First-principles data

HSEsol gives tetragonal FeMnNi₃Pt (110) (space group P4mm, tetragonal) (7.4 Å thick) a work function of 4.47 eV.
r²SCAN gives NiAs-type IrSn (100) (space group P6₃/mmc, hexagonal) (10.0 Å thick) a work function of 4.71 eV.
r²SCAN predicts that a (110) film of Cu₂Mg₃Rh (≈9 Å thick, Mg → Ag substitution at the outermost Mg sites) has a work function of 4.57 eV.
BEEF-vdW gives cubic Pd₃V (111) (space group Pm3̄m, cubic) (8.9 Å thick) a work function of 4.98 eV.
TASK predicts that trigonal CuNi₃Ti₂ (112̄0) (space group P3̄m1, trigonal) (8.3 Å thick) has a work function of 3.87 eV.
r²SCAN gives the (100) surface of BaGa2Ge2 (space group I4/mmm) (13.4 Å film) a work function of 3.84 eV.
rMS-RPBEl predicts that a (101) film of FeAu4 (about 8 Å thick ({551} on the underlying cubic axes), with Hg for the outermost Au) has a work function of 4.45 eV.
r²SCAN predicts that orthorhombic In₃Ir₂TiZr₂ (010) (space group Amm2, orthorhombic) (12.9 Å thick) has a work function of 3.90 eV.